DFT results

According to r²SCAN, orthorhombic ScPtGa intermetallic [Pnma, No. 62] (remark: not checked against measurements) has a percentage Sc s character of the projected density of states at the Fermi level of 1 %, a Sc p-state weight in the summed PDOS at E_F of 2 %, a Sc d contribution to the projected density of states at the Fermi level of 43 %, a percentage Pt s character of the projected density of states at the Fermi level of 2 %, a Pt p-state weight in the summed PDOS at E_F of 4 % and a Pt d contribution to the projected density of states at the Fermi level of 15 %.